Calculated properties

Q: What does LAK on r2SCAN geometries give for an In atom (bonded to 5 O at 2.05 to 2.24 Å) (the higher in coupling of 2 such) in amorphous InGaZnO4 of low density (4.75 g/cm³) (defect-free, quenched sample 3) (remark: such values missed their lab check, which had only other elements; a learned potential made the glass)?
A: The quadrupole coupling C_Q of ¹¹⁵In is 140 MHz.

Q: What does HSE06 on r2SCAN geometries give for an In atom (bonded to 6 O; to 4 O without the defect; 2.75 Å from the defect) at interstitial H (charge -1; as a hydroxyl; nearest metals In at 2.6 Å, In at 2.6 Å, In at 2.8 Å, In at 2.9 Å and In at 3.0 Å) in amorphous In2O3 (remark: such values missed their lab check, which had only other elements; a learned potential made the glass; it may ionize in a larger cell; metals trap two of the electrons, and in HSE06 such forms are almost never as stable as charge +1; includes a lasting rearrangement of the glass)?
A: The quadrupole coupling C_Q of ¹¹⁵In is -203 MHz.

Q: What does HSE06 on r2SCAN geometries give for an In atom (with a share of the trapped electrons; neighbours O at 2.20, 2.21, 2.31, 2.34 and 2.39 Å; nearest metal Zn at 2.95 Å; 2.98 Å from the defect) at interstitial H (charge -1; as a hydroxyl; nearest metals Zn at 2.4 Å, Zn at 2.4 Å, Zn at 2.5 Å, Ga at 2.8 Å and In at 3.0 Å) in a-In–Ga–Zn–O with cation ratio In:Ga:Zn = 1:1:2 (remark: such values missed their lab check, which had only other elements; a learned potential made the glass; it may ionize in a larger cell; metals trap two of the electrons, and in HSE06 such forms are almost never as stable as charge +1; the sign means little, as η is near 1)?
A: The quadrupole coupling C_Q of ¹¹⁵In is -141 MHz and the field-gradient asymmetry η is 0.88.